Computed values

MS-B86bl gives the point defect Sn<sub>Pb</sub> in PbThRb<sub>2</sub>S<sub>4</sub> (space group P2/m) (1 of 4 replaced) (remark: doubtful: it includes the strain energy of another functional's geometry) a substitution energy of 0.37 eV. mBEEF gives the point defect S<sub>I</sub> (5-fold site) in Ba<sub>4</sub>PoI<sub>4</sub> (space group C2/m) (1 of 12 replaced) (remark: doubtful: it includes the strain energy of another functional's geometry) a substitution energy of -1.44 eV. r²SCAN+rVV10 gives the point defect In<sub>Mo</sub> in molybdenum phosphide (space group P3m1) (1 of 18 replaced) a substitution energy of 4.22 eV. r²SCAN+D4 predicts that Ga substituting for Zn in Mg3ZnO4 (space group Imm2) (1 in 4) has a substitution energy of 1.12 eV. r2SCAN gives the point defect Ta<sub>Hf</sub> (site 3 of 4) in Hf<sub>4</sub>SSe<sub>3</sub>Te<sub>4</sub> (space group Pm) (1 of 8 replaced) (remark: doubtful: it includes the strain energy of another functional's geometry) a substitution energy of 2.28 eV. r²SCAN+rVV10 gives the point defect Ba<sub>K</sub> in PbKF<sub>2</sub>Br (space group C2/c) (1 of 6 replaced) a substitution energy of -0.25 eV. SOGGA predicts that Ta substituting for Zr in ScZrRuFe (space group F-43m) (1 in 8) (remark: doubtful) has a substitution energy of -0.20 eV. HSE06 gives Hf substituting for Mo in TiTaMoRu (space group F-43m) (1 in 8) a substitution energy of 0.89 eV. LDA predicts that the point defect Ta<sub>Ti</sub> (site 2 of 2) in Bi<sub>4</sub>Ti<sub>3</sub>Ca (space group Fmmm) (1 of 12 replaced) (remark: doubtful: it includes the strain energy of another functional's geometry) has a substitution energy of 1.10 eV. WC gives the point defect In<sub>Ga</sub> (site 1 of 4) in Ga<sub>10</sub>AgLa<sub>2</sub> (space group C2/m) (1 of 40 replaced) (remark: doubtful: it includes the strain energy of another functional's geometry) a substitution energy of 0.38 eV. vdW-DF3-opt2 predicts that the point defect Al<sub>Sn</sub> in Hf<sub>4</sub>SnC<sub>2</sub>Bi (space group P-6m2) (1 of 4 replaced) (remark: doubtful: it includes the strain energy of another functional's geometry) has a substitution energy of 0.31 eV. TPSS gives the point defect Sn<sub>As</sub> in Si<sub>3</sub>As<sub>4</sub> (space group P-43m) (1 of 16 replaced) (remark: doubtful: it includes the strain energy of another functional's geometry) a substitution energy of 0.93 eV.